{"formula": "a-InGaZnO4 obtained at a quenching rate of 3 K ps⁻¹", "case": "O atom (bonded to 1 In, 2 Ga and 1 Zn; 2.49 Å from the defect) at an O vacancy (charge +2; the missing O was bonded to 3 In and 1 Zn; nearest metals In at 2.2 Å, In at 2.3 Å, In at 2.6 Å, Zn at 2.7 Å and Ga at 3.1 Å)", "xc": "r2SCAN meta-GGA", "remark": "such values missed their lab check; a learned potential made the glass", "¹⁷O C_Q [MHz]": -1.38, "EFG asymmetry parameter η": 0.63}
{"formula": "non-crystalline In–Ga–Zn oxide with [In]:[Ga]:[Zn] = 10:1:1", "case": "O atom (bonded to 2 In and 1 Ga; to 2 In, 1 Ga and 1 Zn without the defect; 3.07 Å from the defect) at an O vacancy holding one H (charge +1; as H on metal; the missing O was bonded to 3 In; nearest metals In at 2.1 Å, In at 2.3 Å, In at 2.4 Å, In at 2.9 Å and Zn at 3.2 Å)", "xc": "HSE06 on r2SCAN geometries", "remark": "such values missed their lab check; a learned potential made the glass", "¹⁷O C_Q [MHz]": 4.57}
{"formula": "non-crystalline In–Ga–Zn oxide with [In]:[Ga]:[Zn] = 3:1:2", "case": "O atom (bonded to 2 In and 2 Zn; 2.69 Å from the defect) at an O vacancy holding one H (charge -1; as H on metal; the missing O was bonded to 3 In and 1 Zn; nearest metals Zn at 1.7 Å, In at 2.1 Å, In at 2.4 Å, In at 2.5 Å and In at 3.5 Å)", "xc": "LAK on r2SCAN geometries", "remark": "such values missed their lab check; a learned potential made the glass; it may ionize in a larger cell; metals trap two of the electrons, and in HSE06 such forms are almost never as stable as charge +1", "¹⁷O C_Q [MHz]": 4.08}